First-principles data

orthorhombic intermetallic ZrMo₅ (No. 65) by HSE06 hybrid DFT => Debye temperature derived from elastic moduli 432.9 K
ScGaAl2O6 (P-3m1) by DFT (PBEsol) => cell volume per atom 10.0 Å³/atom
HfB12 (Fm-3m) by SCAN+rVV10 => cell volume per atom 7.6 Å³/atom
monoclinic C₄H₇BrClNS₂ (No. 9) by HLE16 => calculated E_gap 2.16 eV